Relaxed structures from a DFT study of CHF3 adsorbed on bare θ-TaN(0001), ending in Ta

They can include metastable forms and reference structures, such as a clean host or a free molecule. Learned potentials proposed many of the starting structures, and made any amorphous part.

A slab (CF3HN36Ta48), relaxed in r2SCAN+rVV10 with the first 36 atoms held:
89
Lattice="10.1499 0 0 -5.0749 8.79 0 0 0 26" pbc="T T F"
Ta 0 0 5
Ta 5.075 0 5
Ta 2.537 1.465 5
Ta 7.612 1.465 5
Ta 0 2.93 5
Ta 5.075 2.93 5
Ta -2.537 4.395 5
Ta 2.537 4.395 5
Ta 0 5.86 5
Ta 5.075 5.86 5
Ta -2.537 7.325 5
Ta 2.537 7.325 5
N 3.383 0 6.44
N 8.458 0 6.44
N 0.846 1.465 6.44
N 5.921 1.465 6.44
N -1.692 2.93 6.44
N 3.383 2.93 6.44
N 0.846 4.395 6.44
N 5.921 4.395 6.44
N -1.692 5.86 6.44
N 3.383 5.86 6.44
N -4.229 7.325 6.44
N 0.846 7.325 6.44
Ta 0 0 7.88
Ta 5.075 0 7.88
Ta 2.537 1.465 7.88
Ta 7.612 1.465 7.88
Ta 0 2.93 7.88
Ta 5.075 2.93 7.88
Ta -2.537 4.395 7.88
Ta 2.537 4.395 7.88
Ta 0 5.86 7.88
Ta 5.075 5.86 7.88
Ta -2.537 7.325 7.88
Ta 2.537 7.325 7.88
N 8.458 -0.001 9.322
N 0.845 1.464 9.323
N 5.92 1.464 9.322
N -1.693 2.931 9.324
N 3.382 2.929 9.322
N 0.845 4.394 9.322
N 5.922 4.395 9.324
N -1.693 5.858 9.324
N 3.383 5.859 9.322
N -4.229 7.324 9.322
N 0.845 7.324 9.322
N -1.692 8.789 9.322
Ta 0 0 10.768
Ta 5.075 0 10.768
Ta 2.537 1.465 10.768
Ta 7.612 1.466 10.769
Ta -0.001 2.931 10.77
Ta 5.076 2.93 10.768
Ta -2.537 4.395 10.777
Ta 2.538 4.395 10.768
Ta -0.001 5.859 10.77
Ta 5.077 5.86 10.77
Ta -2.538 7.324 10.77
Ta 2.538 7.325 10.768
N 0.843 1.465 12.176
N 5.92 1.462 12.175
N 3.381 2.929 12.174
N 8.454 2.934 12.187
N 0.846 4.394 12.177
N 5.927 4.394 12.187
N -1.694 5.856 12.186
N 3.384 5.858 12.176
N 0.845 7.323 12.175
N 5.919 7.324 12.178
N -1.693 8.788 12.176
N 3.383 8.788 12.175
Ta 5.075 0 13.646
Ta 2.536 1.462 13.644
Ta 7.614 1.454 13.637
Ta 0.004 2.918 13.643
Ta 5.063 2.926 13.632
Ta 2.537 4.391 13.645
Ta 0.008 5.867 13.641
Ta 5.061 5.856 13.642
Ta -2.533 7.335 13.641
Ta 2.536 7.322 13.644
Ta 5.071 8.787 13.646
Ta 7.61 4.391 13.699
F -2.452 4.506 16.18
H 6.355 3.07 16.643
C 6.823 3.945 17.098
F 5.94 4.881 17.413
F 7.544 3.639 18.165

A slab (CF3HN36Ta48), relaxed in r2SCAN+rVV10 with the first 36 atoms held:
89
Lattice="10.1499 0 0 -5.0749 8.79 0 0 0 26" pbc="T T F"
Ta 0 0 5
Ta 5.075 0 5
Ta 2.537 1.465 5
Ta 7.612 1.465 5
Ta 0 2.93 5
Ta 5.075 2.93 5
Ta -2.537 4.395 5
Ta 2.537 4.395 5
Ta 0 5.86 5
Ta 5.075 5.86 5
Ta -2.537 7.325 5
Ta 2.537 7.325 5
N 3.383 0 6.44
N 8.458 0 6.44
N 0.846 1.465 6.44
N 5.921 1.465 6.44
N -1.692 2.93 6.44
N 3.383 2.93 6.44
N 0.846 4.395 6.44
N 5.921 4.395 6.44
N -1.692 5.86 6.44
N 3.383 5.86 6.44
N -4.229 7.325 6.44
N 0.846 7.325 6.44
Ta 0 0 7.88
Ta 5.075 0 7.88
Ta 2.537 1.465 7.88
Ta 7.612 1.465 7.88
Ta 0 2.93 7.88
Ta 5.075 2.93 7.88
Ta -2.537 4.395 7.88
Ta 2.537 4.395 7.88
Ta 0 5.86 7.88
Ta 5.075 5.86 7.88
Ta -2.537 7.325 7.88
Ta 2.537 7.325 7.88
N 3.383 -0.001 9.322
N 8.457 -0.001 9.322
N 0.845 1.465 9.322
N 5.919 1.466 9.324
N 3.385 2.929 9.324
N 8.457 2.929 9.322
N 0.845 4.394 9.322
N 5.92 4.392 9.324
N -1.692 5.859 9.322
N 3.383 5.859 9.322
N -4.229 7.324 9.322
N 0.846 7.324 9.322
Ta 0 0 10.767
Ta 5.074 0.001 10.77
Ta 2.539 1.465 10.77
Ta 7.612 1.466 10.77
Ta 0 2.93 10.768
Ta 5.075 2.929 10.777
Ta 2.538 4.395 10.769
Ta 7.611 4.394 10.77
Ta -0.001 5.86 10.768
Ta 5.075 5.859 10.768
Ta -2.538 7.325 10.768
Ta 2.537 7.325 10.768
N 8.457 -0.001 12.175
N 0.846 1.464 12.176
N 5.918 1.467 12.187
N -1.691 2.929 12.178
N 3.389 2.929 12.187
N 0.845 4.394 12.176
N 5.917 4.388 12.186
N -1.694 5.857 12.175
N 3.381 5.86 12.175
N -4.229 7.325 12.174
N 0.844 7.324 12.175
N -1.693 8.788 12.177
Ta 7.62 1.45 13.642
Ta 2.525 1.463 13.643
Ta 0 2.929 13.645
Ta -2.534 4.403 13.641
Ta 2.527 4.394 13.639
Ta -0.003 5.857 13.644
Ta 5.076 5.867 13.631
Ta -2.54 7.323 13.645
Ta 2.537 7.322 13.645
Ta 0.005 8.775 13.641
Ta 5.073 8.786 13.644
Ta 5.071 2.931 13.697
F 5.112 2.791 16.187
H 4.822 4.728 16.679
C 5.27 3.824 17.097
F 6.57 3.96 17.31
F 4.677 3.435 18.214

A slab (CF3HN36Ta48), relaxed in r2SCAN+rVV10 with the first 36 atoms held:
89
Lattice="10.1499 0 0 -5.0749 8.79 0 0 0 26" pbc="T T F"
Ta 0 0 5
Ta 5.075 0 5
Ta 2.537 1.465 5
Ta 7.612 1.465 5
Ta 0 2.93 5
Ta 5.075 2.93 5
Ta -2.537 4.395 5
Ta 2.537 4.395 5
Ta 0 5.86 5
Ta 5.075 5.86 5
Ta -2.537 7.325 5
Ta 2.537 7.325 5
N 3.383 0 6.44
N 8.458 0 6.44
N 0.846 1.465 6.44
N 5.921 1.465 6.44
N -1.692 2.93 6.44
N 3.383 2.93 6.44
N 0.846 4.395 6.44
N 5.921 4.395 6.44
N -1.692 5.86 6.44
N 3.383 5.86 6.44
N -4.229 7.325 6.44
N 0.846 7.325 6.44
Ta 0 0 7.88
Ta 5.075 0 7.88
Ta 2.537 1.465 7.88
Ta 7.612 1.465 7.88
Ta 0 2.93 7.88
Ta 5.075 2.93 7.88
Ta -2.537 4.395 7.88
Ta 2.537 4.395 7.88
Ta 0 5.86 7.88
Ta 5.075 5.86 7.88
Ta -2.537 7.325 7.88
Ta 2.537 7.325 7.88
N 3.383 -0.001 9.322
N 8.458 -0.001 9.322
N 0.845 1.464 9.322
N 5.92 1.464 9.322
N 3.383 2.93 9.322
N 8.457 2.931 9.324
N 0.845 4.394 9.322
N 5.922 4.394 9.324
N -1.693 5.857 9.324
N 3.383 5.859 9.322
N 0.845 7.324 9.322
N 5.92 7.324 9.322
Ta 0 0 10.768
Ta 5.075 0 10.768
Ta 2.538 1.465 10.768
Ta 7.612 1.466 10.77
Ta -0.001 2.931 10.77
Ta 5.076 2.93 10.77
Ta -2.538 4.394 10.777
Ta 2.538 4.395 10.768
Ta -0.001 5.859 10.769
Ta 5.076 5.86 10.77
Ta -2.538 7.324 10.768
Ta 2.537 7.325 10.768
N 3.383 0 12.173
N 0.844 1.464 12.176
N 5.92 1.464 12.177
N 3.384 2.929 12.175
N 8.455 2.932 12.187
N 0.846 4.393 12.177
N 5.926 4.394 12.187
N -1.696 5.852 12.186
N 3.382 5.859 12.176
N 0.844 7.323 12.175
N 5.918 7.324 12.175
N 3.381 8.789 12.175
Ta 2.536 1.461 13.644
Ta 7.617 1.45 13.641
Ta 0.006 2.916 13.642
Ta 5.061 2.927 13.641
Ta 2.536 4.394 13.645
Ta 0.003 5.868 13.639
Ta 5.063 5.86 13.642
Ta -2.536 7.333 13.631
Ta 2.534 7.322 13.644
Ta -0.003 8.787 13.645
Ta 5.075 8.787 13.645
Ta 7.609 4.395 13.698
F 7.635 4.266 16.189
H -2.468 6.223 16.683
C -2.809 5.272 17.097
F 6.031 5.25 17.295
F -2.186 4.956 18.221

A slab (CF3HN36Ta48), relaxed in r2SCAN+rVV10 with the first 36 atoms held:
89
Lattice="10.1499 0 0 -5.0749 8.79 0 0 0 26" pbc="T T F"
Ta 0 0 5
Ta 5.075 0 5
Ta 2.537 1.465 5
Ta 7.612 1.465 5
Ta 0 2.93 5
Ta 5.075 2.93 5
Ta -2.537 4.395 5
Ta 2.537 4.395 5
Ta 0 5.86 5
Ta 5.075 5.86 5
Ta -2.537 7.325 5
Ta 2.537 7.325 5
N 3.383 0 6.44
N 8.458 0 6.44
N 0.846 1.465 6.44
N 5.921 1.465 6.44
N -1.692 2.93 6.44
N 3.383 2.93 6.44
N 0.846 4.395 6.44
N 5.921 4.395 6.44
N -1.692 5.86 6.44
N 3.383 5.86 6.44
N -4.229 7.325 6.44
N 0.846 7.325 6.44
Ta 0 0 7.88
Ta 5.075 0 7.88
Ta 2.537 1.465 7.88
Ta 7.612 1.465 7.88
Ta 0 2.93 7.88
Ta 5.075 2.93 7.88
Ta -2.537 4.395 7.88
Ta 2.537 4.395 7.88
Ta 0 5.86 7.88
Ta 5.075 5.86 7.88
Ta -2.537 7.325 7.88
Ta 2.537 7.325 7.88
N 3.383 -0.001 9.322
N 8.458 -0.001 9.322
N 0.845 1.466 9.324
N 5.92 1.464 9.322
N -1.69 2.929 9.324
N 3.382 2.929 9.322
N 0.844 4.393 9.324
N 5.92 4.394 9.322
N -1.692 5.859 9.322
N 3.382 5.859 9.322
N -4.229 7.324 9.322
N 0.845 7.324 9.322
Ta 0 0.001 10.77
Ta 5.075 0 10.768
Ta 2.537 1.466 10.77
Ta 7.614 1.465 10.769
Ta 0 2.929 10.777
Ta 5.075 2.93 10.768
Ta -2.536 4.395 10.768
Ta 2.536 4.394 10.77
Ta 0 5.859 10.769
Ta 5.075 5.86 10.767
Ta -2.537 7.325 10.768
Ta 2.537 7.325 10.768
N 3.382 -0.001 12.175
N 0.844 1.467 12.187
N 5.921 1.464 12.175
N -1.686 2.928 12.186
N 3.383 2.929 12.177
N 0.842 4.389 12.186
N 5.919 4.394 12.174
N -1.692 5.861 12.175
N 3.381 5.858 12.175
N 0.845 7.324 12.176
N 5.919 7.324 12.175
N 3.383 8.788 12.177
Ta 2.545 1.451 13.643
Ta 7.599 1.465 13.639
Ta 5.075 2.928 13.645
Ta 2.542 4.401 13.641
Ta 7.599 4.394 13.633
Ta 0.001 5.866 13.641
Ta 5.072 5.857 13.644
Ta -2.54 7.32 13.645
Ta 2.536 7.325 13.645
Ta -0.001 8.786 13.644
Ta 5.08 8.777 13.641
Ta -0.002 2.932 13.697
F 0.083 2.834 16.195
H -1.608 3.817 16.692
C -0.614 3.619 17.097
F 0.085 4.731 17.274
F -0.656 2.938 18.232

A slab (CF3HN36Ta48), relaxed in r2SCAN+rVV10 with the first 36 atoms held:
89
Lattice="10.1499 0 0 -5.0749 8.79 0 0 0 26" pbc="T T F"
Ta 0 0 5
Ta 5.075 0 5
Ta 2.537 1.465 5
Ta 7.612 1.465 5
Ta 0 2.93 5
Ta 5.075 2.93 5
Ta -2.537 4.395 5
Ta 2.537 4.395 5
Ta 0 5.86 5
Ta 5.075 5.86 5
Ta -2.537 7.325 5
Ta 2.537 7.325 5
N 3.383 0 6.44
N 8.458 0 6.44
N 0.846 1.465 6.44
N 5.921 1.465 6.44
N -1.692 2.93 6.44
N 3.383 2.93 6.44
N 0.846 4.395 6.44
N 5.921 4.395 6.44
N -1.692 5.86 6.44
N 3.383 5.86 6.44
N -4.229 7.325 6.44
N 0.846 7.325 6.44
Ta 0 0 7.88
Ta 5.075 0 7.88
Ta 2.537 1.465 7.88
Ta 7.612 1.465 7.88
Ta 0 2.93 7.88
Ta 5.075 2.93 7.88
Ta -2.537 4.395 7.88
Ta 2.537 4.395 7.88
Ta 0 5.86 7.88
Ta 5.075 5.86 7.88
Ta -2.537 7.325 7.88
Ta 2.537 7.325 7.88
N 3.383 -0.001 9.322
N 8.458 -0.001 9.322
N 0.845 1.464 9.322
N 5.92 1.464 9.322
N 3.383 2.93 9.322
N 8.457 2.931 9.324
N 0.845 4.394 9.322
N 5.922 4.394 9.324
N -1.693 5.857 9.324
N 3.382 5.859 9.322
N -4.229 7.324 9.322
N 0.845 7.324 9.323
Ta 0 0 10.768
Ta 5.075 0 10.768
Ta 2.538 1.465 10.768
Ta 7.612 1.466 10.77
Ta -0.001 2.931 10.77
Ta 5.077 2.93 10.77
Ta -2.537 4.394 10.777
Ta 2.538 4.395 10.768
Ta -0.002 5.859 10.77
Ta 5.076 5.86 10.768
Ta -2.538 7.324 10.769
Ta 2.537 7.325 10.768
N 3.383 0 12.175
N 8.456 -0.001 12.175
N 0.845 1.464 12.175
N 5.92 1.463 12.178
N 3.384 2.929 12.175
N 8.456 2.932 12.187
N 0.846 4.394 12.178
N 5.926 4.393 12.187
N -1.696 5.853 12.186
N 3.381 5.859 12.174
N 0.844 7.323 12.175
N 5.919 7.325 12.175
Ta 7.619 1.45 13.641
Ta 2.537 1.461 13.644
Ta 0.008 2.916 13.642
Ta 5.061 2.93 13.641
Ta 2.537 4.394 13.645
Ta 0.003 5.867 13.642
Ta 5.063 5.86 13.634
Ta -2.537 7.332 13.636
Ta 2.534 7.322 13.644
Ta -0.003 8.789 13.646
Ta 5.073 8.786 13.645
Ta 7.61 4.397 13.698
F -2.45 4.25 16.177
H 6.544 5.845 16.631
C 6.939 4.945 17.107
F 5.982 4.124 17.511
F -2.404 5.218 18.121

A slab (CF3HN36Ta48), relaxed in rev-vdW-DF2 with the first 36 atoms held:
89
Lattice="10.1844 0 0 -5.0922 8.8199 0 0 0 26.0884" pbc="T T F"
Ta 0 0 5.017
Ta 5.092 0 5.017
Ta 2.546 1.47 5.017
Ta 7.638 1.47 5.017
Ta 0 2.94 5.017
Ta 5.092 2.94 5.017
Ta -2.546 4.41 5.017
Ta 2.546 4.41 5.017
Ta 0 5.88 5.017
Ta 5.092 5.88 5.017
Ta -2.546 7.35 5.017
Ta 2.546 7.35 5.017
N 3.394 0 6.462
N 8.487 0 6.462
N 0.849 1.47 6.462
N 5.941 1.47 6.462
N -1.698 2.94 6.462
N 3.395 2.94 6.462
N 0.849 4.41 6.462
N 5.941 4.41 6.462
N -1.698 5.88 6.462
N 3.394 5.88 6.462
N -4.243 7.35 6.462
N 0.849 7.35 6.462
Ta 0 0 7.907
Ta 5.092 0 7.907
Ta 2.546 1.47 7.907
Ta 7.638 1.47 7.907
Ta 0 2.94 7.907
Ta 5.092 2.94 7.907
Ta -2.546 4.41 7.907
Ta 2.546 4.41 7.907
Ta 0 5.88 7.907
Ta 5.092 5.88 7.907
Ta -2.546 7.35 7.907
Ta 2.546 7.35 7.907
N 3.395 0 9.354
N 8.487 -0.001 9.354
N 0.848 1.469 9.355
N 5.941 1.47 9.355
N -1.698 2.94 9.355
N 3.394 2.94 9.354
N 0.848 4.409 9.355
N 5.941 4.409 9.355
N -1.698 5.879 9.355
N 3.394 5.879 9.354
N -4.244 7.349 9.354
N 0.848 7.349 9.355
Ta 0 0 10.805
Ta 5.092 0 10.805
Ta 2.546 1.47 10.805
Ta 7.638 1.47 10.806
Ta 0 2.94 10.806
Ta 5.093 2.94 10.806
Ta -2.546 4.409 10.808
Ta 2.546 4.41 10.805
Ta -0.001 5.88 10.806
Ta 5.092 5.88 10.805
Ta -2.546 7.35 10.805
Ta 2.546 7.35 10.805
N 3.395 0 12.22
N 0.848 1.469 12.22
N 5.94 1.469 12.221
N 3.394 2.939 12.22
N 8.486 2.94 12.224
N 0.848 4.409 12.221
N 5.943 4.408 12.223
N -1.7 5.876 12.223
N 3.392 5.878 12.219
N 0.847 7.349 12.22
N 5.94 7.349 12.219
N 3.394 8.819 12.22
Ta 2.545 1.467 13.688
Ta 7.64 1.465 13.686
Ta 0.001 2.934 13.686
Ta 5.088 2.939 13.687
Ta 2.545 4.408 13.688
Ta 7.637 4.41 13.705
Ta 0 5.88 13.687
Ta 5.089 5.878 13.682
Ta -2.548 7.349 13.683
Ta 2.545 7.348 13.688
Ta -0.001 8.819 13.688
Ta 5.091 8.816 13.688
F 7.713 4.272 16.695
H 6.637 5.974 16.9
C 6.981 5.111 17.491
F 5.942 4.412 17.979
F -2.418 5.497 18.51

A slab (CF3HN36Ta48), relaxed in vdW-DF2 with the first 36 atoms held:
89
Lattice="10.427 0 0 -5.2135 9.03 0 0 0 26.7098" pbc="T T F"
Ta 0 0 5.136
Ta 5.214 0 5.136
Ta 2.606 1.505 5.136
Ta 7.82 1.505 5.136
Ta 0 3.01 5.136
Ta 5.214 3.01 5.136
Ta -2.606 4.515 5.136
Ta 2.606 4.515 5.136
Ta 0 6.02 5.136
Ta 5.213 6.02 5.136
Ta -2.606 7.525 5.136
Ta 2.606 7.525 5.136
N 3.475 0 6.616
N 8.689 0 6.616
N 0.869 1.505 6.616
N 6.083 1.505 6.616
N -1.738 3.01 6.616
N 3.475 3.01 6.616
N 0.869 4.515 6.616
N 6.083 4.515 6.616
N -1.738 6.02 6.616
N 3.475 6.02 6.616
N -4.345 7.525 6.616
N 0.869 7.525 6.616
Ta 0 0 8.095
Ta 5.214 0 8.095
Ta 2.606 1.505 8.095
Ta 7.82 1.505 8.095
Ta 0 3.01 8.095
Ta 5.214 3.01 8.095
Ta -2.606 4.515 8.095
Ta 2.606 4.515 8.095
Ta 0 6.02 8.095
Ta 5.213 6.02 8.095
Ta -2.606 7.525 8.095
Ta 2.606 7.525 8.095
N 3.475 -0.001 9.577
N 8.689 -0.001 9.577
N 0.868 1.504 9.577
N 6.082 1.504 9.577
N -1.738 3.009 9.577
N 3.475 3.009 9.577
N 0.868 4.514 9.577
N 6.082 4.514 9.577
N -1.738 6.019 9.577
N 3.475 6.019 9.576
N -4.345 7.525 9.576
N 0.868 7.524 9.577
Ta 0 0 11.064
Ta 5.213 0 11.064
Ta 2.607 1.505 11.064
Ta 7.82 1.505 11.064
Ta 0 3.01 11.064
Ta 5.214 3.01 11.064
Ta -2.607 4.515 11.064
Ta 2.607 4.515 11.064
Ta 0 6.02 11.064
Ta 5.214 6.02 11.063
Ta -2.607 7.525 11.064
Ta 2.607 7.525 11.064
N 0.868 1.504 12.503
N 6.082 1.503 12.503
N 3.476 3.008 12.503
N 8.688 3.008 12.503
N 0.868 4.513 12.503
N 6.082 4.513 12.503
N -1.739 6.018 12.503
N 3.474 6.018 12.502
N -4.345 7.524 12.502
N 0.868 7.524 12.503
N -1.738 9.029 12.503
N 3.474 9.029 12.503
Ta 2.605 1.502 14.023
Ta 7.82 1.501 14.021
Ta -0.002 3.007 14.022
Ta 5.21 3.009 14.024
Ta 2.606 4.512 14.022
Ta 7.818 4.514 14.024
Ta -0.002 6.017 14.022
Ta 5.211 6.018 14.015
Ta -2.609 7.522 14.022
Ta 2.606 7.522 14.022
Ta -0.001 9.027 14.022
Ta 5.212 9.026 14.022
F 5.636 3.137 17.715
F 7.546 4.265 17.708
H 5.729 5.16 17.652
C 6.234 4.308 18.103
F 6.197 4.38 19.462
